DFT results

With MS0, we obtain for the (100) RbAgInCl₆ surface (C2) (13.8 Å film) an ionisation energy of 6.31 eV. With DFT-PBEsol, we obtain for a neutral Cd vacancy (site 1 of 2) in MgCd2Zn5O8 (Pm) (32-atom cell) (remark: doubtful: the moment doesn't fit the electron count, so bands are partly filled on this k-mesh) a cell spin magnetic moment of 1.34 Bohr magnetons and a largest atomic spin magnetic moment of 0.309 Bohr magnetons.